Computed values

Q: What does DFT-r2SCAN give for a (100)-oriented D022 VNi3 surface (3.5 Å thick film)?
A: The electron work function is 4.9 eV.